Crystal, System, Theory, Remark, Gibbs free energy barrier at 25 °C (largest rise from the reactants or any preceding minimum) [kJ/mol]
combined attack of H3PO4(aq) and H3O⁺(aq) that cleaves the Si–N bond in silicon nitride modeled as the cluster Si(OH)F2-NHSiH3, "3 extra explicit H2O, [preassociated etchant] = 1 M, associative alternative to the lowest-energy path found", r2SCAN-D4/SMD//B3LYP-D4, "this method missed its lab check; rough, as a constrained structure stands in for a saddle; ωB97M-V's Si-N barriers are far below those from measured etch rates", 51.4